Computed values

| compound | symmetry | theory | result |
|---|---|---|---|
| MnH3AsO6 | P6_3, no. 173 | a switching path (energies and Berry phases in r2SCAN+rVV10) | intrinsic coercive field 9.0 MV/cm |
| Na5Al3F14 | P4/mnc, no. 128 | a symmetry test for polarity (on r2SCAN's structure) | intrinsic coercive field 0.0 MV/cm |
| CaBrCl | Pnma | a symmetry test for polarity (on r2SCAN+rVV10's structure) | intrinsic coercive field 0.0 MV/cm |
| Na3NbSe4 | C2 | a switching path (energies and Berry phases in r2SCAN+rVV10) | intrinsic coercive field 35.3 MV/cm |
| ScAl3C3 | P6_3/mmc, no. 194 | a symmetry test for polarity (on r2SCAN's structure) | intrinsic coercive field 0.0 MV/cm |
| K2CdI4 | P2_1, no. 4 | a switching path (energies and Berry phases in r2SCAN) | intrinsic coercive field 4.8 MV/cm |
| Rb2NaAlBi2 | Ibam | a symmetry test for polarity (on r2SCAN+rVV10's structure) | intrinsic coercive field 0.0 MV/cm; ideal polarisation-reversal field divided by the depolarising field P/ε0 0.0 %; polar-state well depth divided by the polarisation reversal barrier 0.0 % |
| NaMgBi | Cmc2_1, no. 36 | a switching path (energies and Berry phases in r2SCAN+rVV10) | intrinsic coercive field 21.9 MV/cm; ideal polarisation-reversal field divided by the depolarising field P/ε0 12.86 % |
| layered perovskite Sr2Nb2O7 | Cmc2_1, no. 36 | a switching path (energies and Berry phases in LDA) | intrinsic coercive field 2.3 MV/cm |
| AlO(OH) | Cmc2_1, no. 36 | a switching path (energies and Berry phases in r2SCAN+rVV10) | intrinsic coercive field 44.0 MV/cm |
| NaNbSe2 | P63/mmc | a symmetry test for polarity (on r2SCAN+rVV10's structure) | intrinsic coercive field 0.0 MV/cm |
| stibiotantalite (TaSbO4) | - | a switching path (energies and Berry phases in r2SCAN+rVV10) | intrinsic coercive field 1.7 MV/cm; ideal polarisation-reversal field divided by the depolarising field P/ε0 0.45 %; polar-state well depth divided by the polarisation reversal barrier 100 % |